PBEsol predicts that diffusion of the interstitial O along the coincidence interface of RuAl(110) with N-terminated TiN(111) (13:21 surface unit cells, twist angle 11.3°, in-plane strain in TiN of 1.7% and -1.2%) (remark: the same calculation in r2SCAN missed its lab check; an idealized interface; metastable, as the host can rebuild around the defect) has a segregation energy referenced to the identical defect in bulk RuAl (negative values favor segregation) of -0.55 eV.
r²SCAN gives substitutional Mn–V_Ru pair diffusion along the Σ3 (112)[1-10] symmetric tilt grain boundary in CsCl-type RuAl (remark: not checked against measurements) a segregation energy referenced to the identical defect in bulk RuAl (negative values favor segregation) of -0.41 eV.
PBEsol predicts that diffusion of the interstitial O along the coincidence interface of RuAl(110) with O-terminated α-quartz SiO2(0001) (10:6 surface unit cells, twist angle 0°, in-plane strain in SiO2 of 1.1% and -1%) (remark: the same calculation in r2SCAN missed its lab check; an idealized interface; not relaxed in its magnetic state; the interface was relaxed in a higher electronic state) has a segregation energy referenced to the identical defect in bulk RuAl (negative values favor segregation) of -3.15 eV.